Calculated properties

crystal, case, theory, remark, onset temperature of the ALD window in a scan from 50 to 400 °C [°C]
Rh thermal ALD on Rh(100) with Rh(CH2CHCH2)3 as the precursor and O3 as the co-reactant, "doses: 10 Pa for 2 s then 100 Pa for 10 s, with 5 s purges", a mean-field microkinetic model on RPBE//rev-vdW-DF2 (worse than guessing on published processes), "this model missed its lab check; the precursor already loosens a ligand as it lands; the model has no sink for the precursor's carbon, so any that stays limits growth; saturation is unsure, as dense layers rebuild the surface", 100